Computed values

Crystal, Case, Theory, Mean bond length ⟨La–O_w⟩ [Å], Mean H-bond count with outer waters (solute as donor), Mean number of hydrogen bonds donated to the solute by outer-shell water molecules
[La(H₂O)₉]³⁺(aq), "tricapped trigonal prismatic, singlet", B3LYP-D4/C-PCM with 12 explicit outer waters, 2.680, 17, 5.5